1. tetragonal PtNb₂ (No. 140), +0.8% biaxial strain in the (001) plane: r²SCAN a 6.442 angstrom, c 5.181 angstrom, density 11.77 g/cc, average nearest-neighbor distance ⟨d_NN⟩ 2.707 angstrom, minimum first-shell coordination distance d_min of Nb 2.765 angstrom, first-shell Nb bond distance (max.) 2.792 angstrom